Simulation summary

Compound; Symmetry; Case; Functional; Remark; Result
indium zinc oxide (amorphous, 1 In per 1 Zn); -; "In atom (bonded to 6 O; 3.28 Å from the defect) at interstitial H (charge -1; as H on metal; nearest metals Zn at 1.7 Å, In at 1.9 Å, Zn at 2.5 Å, Zn at 3.2 Å and In at 3.3 Å)"; r²SCAN; "such values missed their lab check, which had only other elements; a learned potential made the glass; usually not the lowest form at this charge"; "¹¹⁵In NMR quadrupolar coupling parameter C_Q 148 MHz; ηQ 0.73"
NiCl2(10-14); -; reaction Ni(NMe3)* + NMe3(g) → Ni(NMe3)2* at a top Ni atom (originally bonded to 5 Cl), 1.44 nm² cell; r2SCAN+rVV10; not checked against measurements; reaction energy ΔE for taking up the ligand 0.16 eV
reaction MoH2Cp2* → MoH2(cyclo[CCHCHCHCH])(Cp)* + H* on Mo(110) precovered with 6.8 O per nm²; -; cell cross-section 1.75 nm^2; rev-vdW-DF2; this method missed its lab check on clean surfaces' barriers; "transition-state level on the energy profile, with the gas-phase reactant as zero -2.69 eV; change in transition-state energy from the clean surface, with both energies relative to the gas 0.98 eV"
otherwise hydrogen-covered silicon (110) surface; -; "reaction SiCl2(g) → SiCl2* (addition to dangling bonds; the Si atom bridges the two sites) at two bonded surface atoms (bare Ge and bare Ge), periodic surface cell, 1.25 nm²"; rev-vdW-DF2//r2SCAN+rVV10; not checked against measurements; ΔE_rxn from the separated reactants to the product -1.43 eV
zinc blende BP; F-43m; oxygen at an interstitial site (O_i), neutral defects, 1 × 10²⁰ cm⁻³, 300 K, RTA; r2SCAN + T-matrix and Boltzmann transport; "this method missed its lab check; rough, as an atom is too loosely held to be harmonic"; "phonon frequency f_50 at 50% of the accumulated κph 4.2 THz; Λph at 50% cumulative κph 670 nm"
In in place of one Al atom 4.7 Å below the Al(111) surface; -; -; rev-vdW-DF2; -; "height of In relative to the top atomic plane of the clean surface -4.66 Å; In offset from the lattice site 0.04 Å; nearest-neighbor In–Al distance 2.91 Å; In Bader charge -0.61 e; maximum host-atom displacement 0.14 Å"
the aqueous conversion of [Cu(C7H6N2)(OH)(H2O)4]⁺ (octahedral, doublet, ligand bound by 1 ring N, protonated at ring N) to [Cu(C7H6N2)(OH)(H2O)3]⁺ (square pyramidal, doublet, ligand bound by 1 ring N, protonated at ring N); -; "balanced by liquid water; ligand, in any protonation state: benzimidazole"; r2SCAN-D4/SMD//B3LYP-D4 with no outer waters; not checked against measurements; standard Gibbs free energy change at 25 °C -2.6 kJ/mol
one Ag atom on free-standing pristine monolayer 1T-PtS2; -; -; HSE06+rVV10 on r2SCAN+rVV10 geometries; "the same calculation in r2SCAN+rVV10 missed its lab check; the highest hop lies on one face, not in the crossing"; penetration transition-state energy vs. free atom 2.36 eV